Simulation summary

[GGA-PBE] TaWMo2 (space group P2/m), -2% biaxial strain in the (001) plane: density of states within about 0.2 eV of the Fermi level = 0.432 states/eV per atom, mean Fermi velocity = 7.360 10⁵ m/s, energy relative to the unstrained cell = 17.52 meV/atom, mean in-plane stress, positive in tension = -8.504 GPa